Computed values

* baddeleyite-type HfO2, manganese on the hafnium site: hybrid DFT (HSE06) (remark: this charge state isn't settled) nearest-neighbor Mn-O distance (charge state -1) 1.86 Å, off-center displacement of Mn (charge state -1) 0.26 Å, nearest-neighbor Mn-O distance (charge state -2) 2.07 Å, off-center displacement of Mn (charge state -2) 0.08 Å